First-principles data

formula  space group  theory  heat of formation [eV/atom]
NaAgFe2S4  Pc  DFT-HSE06  -0.7
cubic ReMn3N4  P-43m  DFT-r2SCAN  -0.4